zinc-blende InP (space group F-43m), Be on In's site, charge -1, Td symmetry | DFT-r2SCAN | mean distance from Be to 4 P neighbours (for the defect's Be, 64-site cell, one k-point): 2.274 Å | net spin moment: 0 μB